a Ga vacancy with added H near the interface of Si3N4 on the polar faces of Al0.25Ga0.75N, 3.2 Å into the Al0.25Ga0.75N from interface 1, the metal face, (0001), of Al0.25Ga0.75N against Si3N4
functional: DFT-HSE06
remark: one site in one model; the defect moves or rebonds away from this site
total spin magnetization in charge state +2: 0.00 μ_B
shortest bond length of the H atom, to N, charge state +2: 1.023 Å
IAO charge on the hydrogen atom (q = +2): 0.29 e

C on O's site with added H near the interface of amorphous SiO2 on amorphous InGaZnO4 (model 2), 6.6 Å into the amorphous InGaZnO4 from interface 1
functional: DFT-HSE06
remark: one site in one model; its depth differs with its charge
total spin magnetization in charge state +3: 0.00 μ_B

an As vacancy near the interface of pseudomorphic In0.5Ga0.5P on GaAs(001), 2.1 Å into the GaAs from interface 1, at a site bonded to 4 Ga
functional: DFT-HSE06
remark: one site in one model; the defect moves or rebonds away from this site
total spin magnetization in charge state -3: 0.00 μ_B
closest Ga–Ga distance across the vacancy at charge -3: 2.42 Å

interstitial O near the interface of amorphous Al2O3 on amorphous In3GaZn2O8, 2.6 Å into the amorphous In3GaZn2O8 from interface 2, bonded to 1 O + 1 Zn at charge +1, bonded to 1 Ga + 1 In + 1 Zn at charge -2
functional: DFT-HSE06
remark: one site in one model; its depth differs with its charge
total spin magnetization in charge state -2: 0.00 μ_B
shortest bond length of the O atom, to Ga, charge state -2: 1.820 Å
IAO charge on the oxygen atom (q = -2): -0.95 e

an Al vacancy near the interface of pseudomorphic Al0.25Ga0.75N on GaN(0001), 4.2 Å into the Al0.25Ga0.75N from interface 1, the Ga face, (0001), of GaN against Al0.25Ga0.75N, at a site bonded to 4 N
functional: DFT-HSE06
remark: one site in one model; the defect moves or rebonds away from this site
total spin magnetization in charge state +3: 0.00 μ_B
closest N–N distance across the vacancy at charge +3: 1.26 Å

Se on S's site in free-standing monolayer PdS2 (pentagonal)
functional: DFT-HSE06
remark: such sites, shapes and spins missed their lab check
overall spin moment when the charge is 0: 0.0 μ_B
Se–S bond length to the nearest neighbor (q = 0): 2.22 Å
QB(Se) at q = 0: 0.07 e

single H atom on free-standing graphene, divacancy with 4 rim C → N substitutions, at the landing position
functional: rev-vdW-DF2 on r2SCAN+rVV10 geometries
total magnetization: 0.84 μ_B

near-interfacial In DB backed by one O and two As in the Al2O3/InAs(001) heterostructure (In-terminated substrate), within InAs at 0.5 Å from interface 2, formed by Al2O3 and the lower InAs(001) surface ending in a cation plane
functional: DFT-HSE06
remark: one site in one model
total spin magnetization in charge state 0: 1 μ_B
shortest bond length of the In atom, to O, charge state 0: 2.156 Å
IAO charge on the indium atom (q = 0): 0.51 e
largest atomic Hirshfeld spin population, on In, charge state 0: 0.39 μ_B

near-interface interstitial H atom in the Al2O3-on-In0.5Ga0.5As(110) stack, 0.2 Å into the amorphous Al2O3 from interface 2, the lower (110) face of In0.5Ga0.5As against Al2O3, bonded to 1 As at charge +1, bonded to 1 Al + 1 Ga at charge -1
functional: DFT-HSE06
remark: one site in one model
total spin magnetization in charge state -1: 0.00 μ_B
shortest bond length of the H atom, to Al, charge state -1: 1.673 Å
IAO charge on the hydrogen atom (q = -1): -0.20 e

Ga dangling bond (backed by three N) with added SH near the interface of Al2SiO5 on GaN(0001), depth 0.8 Å in the GaN, Ga-polar (0001) face against Al2SiO5, interface 1
functional: DFT-HSE06
remark: one site in one model; the passivant also bonds to other atoms; its depth differs with its charge
total spin magnetization in charge state +2: 0.00 μ_B

V_N near the Si2N2O/Si(001) interface, 3-coordinated site (all Si) in amorphous Si2N2O, 3.3 Å away from interface 1
functional: DFT-HSE06
remark: one site in one model
total spin magnetization in charge state -1: 0.00 μ_B
closest Si–Si distance across the vacancy at charge -1: 2.39 Å

O-site N with added H close to the a-Al2O3/a-InGaZnO4 interface, d_int = 0.2 Å (in a-InGaZnO4, from interface #1)
functional: DFT-HSE06
remark: one site in one model; the passivant doesn't stay bonded at the defect; its depth differs with its charge
total spin magnetization in charge state +6: 0.00 μ_B

oxygen vacancy with 2 incorporated hydrogen atoms near the interface of monoclinic HfO2(001) on amorphous SiO2, defect depth 5.9 Å from interface 1, host m-HfO2
functional: DFT-HSE06
remark: one site in one model; its depth differs with its charge
total spin magnetization in charge state -1: 1 μ_B
largest atomic Hirshfeld spin population, on Hf, charge state -1: 0.38 μ_B

O vacancy with added H and F near the interface of SiO2 on Si0.75Ge0.25(001) strained to Si, Si0.75Ge0.25 side of interface 1, d = 0.3 Å
functional: DFT-HSE06
remark: one site in one model
total spin magnetization in charge state +2: 0.00 μ_B

CH3-treated Si dangling bond (N3 back-bonded) near the Si3N4/GaN interface on the polar faces, N-face (000-1) GaN/a-Si3N4 interface 2, 1.0 Å into the Si3N4
functional: DFT-HSE06
remark: one site in one model
total spin magnetization in charge state 0: 0.00 μ_B

O-site N with added H close to the a-Al2O3/a-InGa3Zn2O8 interface, d_int = 0.2 Å (in a-InGa3Zn2O8, from interface #1)
functional: DFT-HSE06
remark: one site in one model
total spin magnetization in charge state 0: 0.00 μ_B

an Al vacancy near the interface of pseudomorphic Al0.5Ga0.5N on GaN(0001), 3.5 Å into the Al0.5Ga0.5N from interface 2, the N face, (000-1), of GaN against Al0.5Ga0.5N, at a site bonded to 4 N
functional: DFT-HSE06
remark: one site in one model
total spin magnetization in charge state -3: 0.00 μ_B
closest N–N distance across the vacancy at charge -3: 3.55 Å

an O dangling bond (backed by one Al and one H) with F in place of the O near the interface of amorphous Al2O3 on monolayer WSe2, 1.9 Å into the amorphous Al2O3 from interface 2
functional: HSE06+D3(BJ)
remark: one site in one model
total spin magnetization in charge state 0: 0.00 μ_B
shortest bond length of the F atom, to Al, charge state 0: 1.847 Å
IAO charge on the fluorine atom (q = 0): -0.50 e

V_Ga near the SiO2/(1-100)-oriented GaN interface, in GaN, 4.3 Å from interface 2, bonded to 4 N atoms
functional: DFT-HSE06
remark: one site in one model; the defect moves or rebonds away from this site
total spin magnetization in charge state +4: 1 μ_B
closest N–N distance across the vacancy at charge +4: 1.10 Å
largest atomic Hirshfeld spin population, on N, charge state +4: 0.77 μ_B

vacancy on a W site near the interface of amorphous HfO2 on monolayer WSe2, 3.2 Å into monolayer WSe2 from interface 1, site bonded to 6 Se
functional: HSE06+D3(BJ)
remark: one site in one model; the defect moves or rebonds away from this site
total spin magnetization in charge state +2: 0.00 μ_B
closest Se–Se distance across the vacancy at charge +2: 3.02 Å

O_i point defect near the interface of a-HfO2 on a-InGaZn4O7, 0.5 Å into the amorphous InGaZn4O7 from interface 1, bonded to 1 Ga + 1 In + 2 Zn at charge 0, bonded to 1 Ga + 1 In + 2 Zn at charge -2
functional: DFT-HSE06
remark: one site in one model; the defect moves or rebonds away from this site
total spin magnetization in charge state 0: 0.00 μ_B
shortest bond length of the O atom, to Ga, charge state 0: 1.909 Å
IAO charge on the oxygen atom (q = 0): -1.04 e

one Br atom on free-standing pristine monolayer 1H-MoS2, at the transition state for passing through
functional: rev-vdW-DF2 on r2SCAN+rVV10 geometries
remark: bonds of the sheet break open; new bonds form within the sheet; the top may be in a higher spin state
total magnetization: 1 μ_B

an O vacancy near the interface of Al2O3/SiO2 on Si(001), 2.2 Å into the amorphous SiO2 from interface 3, the second interface of SiO2 with Al2O3, at a site bonded to 1 Al + 1 Si
functional: DFT-HSE06
remark: one site in one model
total spin magnetization in charge state +1: 1 μ_B
min. Si-Al distance across vacancy (charge state +1): 3.40 Å
largest atomic Hirshfeld spin population, on Si, charge state +1: 0.51 μ_B

silicon vacancy close to the interface between an Al2O3 overlayer and 4H-SiC(0001), 4.0 Å deep in 4H-SiC from interface 2, Al2O3 on the (000-1) C face, 4-fold C-coordinated site
functional: DFT-HSE06
remark: one site in one model; the defect moves or rebonds away from this site; involves a charge that breaks a bond of the interface's own
total spin magnetization in charge state -3: 1 μ_B
closest C–C distance across the vacancy at charge -3: 1.56 Å
largest atomic Hirshfeld spin population, on C, charge state -3: 0.48 μ_B

C interstitial near the SiO2/4H-SiC(1-100) interface, 1.0 Å deep in a-SiO2 from interface 1, 1 C + 1 O bonded in charge state +2, 1 O bonded in charge state -2
functional: DFT-HSE06
remark: one site in one model; its rebonding leaves an atom further out short of a bond
total spin magnetization in charge state -2: 0.00 μ_B
shortest bond length of the C atom, to O, charge state -2: 1.137 Å
IAO charge on the carbon atom (q = -2): 0.12 e

O vacancy near the interface of monoclinic-phase ZrO2(001) on an amorphous SiO2 layer, d = 0.6 Å from interface 2 into a-SiO2, first shell 1 Si / 1 Zr
functional: DFT-HSE06
remark: one site in one model
total spin magnetization in charge state +1: 1 μ_B
min. Si-Zr distance across vacancy (charge state +1): 3.73 Å
largest atomic Hirshfeld spin population, on Si, charge state +1: 0.56 μ_B

V_As near the HfO2/GaAs(001) interface (Ga-terminated GaAs), depth 1.8 Å into GaAs from interface 1 (top cation-terminated GaAs(001)/HfO2 interface), bonded to 4 Ga
functional: DFT-HSE06
remark: one site in one model
total spin magnetization in charge state 0: 1 μ_B
closest Ga–Ga distance across the vacancy at charge 0: 2.72 Å
largest atomic Hirshfeld spin population, on Ga, charge state 0: 0.34 μ_B

an O vacancy near the interface of SiO2 on Si3N4 (model 2), 5.4 Å into the amorphous SiO2 from interface 1, at a site bonded to 2 Si
functional: DFT-HSE06
remark: one site in one model
total spin magnetization in charge state 0: 0.00 μ_B
closest Si–Si distance across the vacancy at charge 0: 2.38 Å

O_i point defect near the interface of a-ZrO2 on a-Al2O3, 2.7 Å into the amorphous Al2O3 layer from interface #1, charge-+2 geometry bonded to 1 Al + 1 O, charge--2 geometry bonded to 2 Al + 1 Zr
functional: DFT-HSE06
remark: one site in one model
total spin magnetization in charge state 0: 0.00 μ_B
d(O–O), shortest bond of the O atom, q = 0: 1.433 Å
IAO charge on the oxygen atom (q = 0): -0.45 e

silicon atom replacing selenium in a free-standing GaSe monolayer
functional: DFT-HSE06
remark: such sites, shapes and spins missed their lab check
overall spin moment when the charge is 0: 0.0 μ_B
Si–Ga bond length to the nearest neighbor (q = 0): 2.40 Å
QB(Si) at q = 0: 0.10 e
overall spin moment when the charge is -1: 1 μ_B
Si–Ga bond length to the nearest neighbor (q = -1): 2.36 Å
QB(Si) at q = -1: -0.23 e

one nitrogen atom on suspended monolayer 1H-WS2 with a single top-side sulfur vacancy, at the transition state for permeation
functional: RPBE-D3(0) on r2SCAN+rVV10 geometries
remark: a lower path may be missing
total magnetization: 1 μ_B

adsorbed Ag atom (Ag_ad) on free-standing monolayer 1T-HfS2
functional: DFT-HSE06
remark: such sites, shapes and spins missed their lab check
overall spin moment when the charge is +1: 0.0 μ_B
Ag–S bond length to the nearest neighbor (q = +1): 2.62 Å
vertical distance of Ag above the outermost atomic plane, charge +1: 1.57 Å
QB(Ag) at q = +1: 0.58 e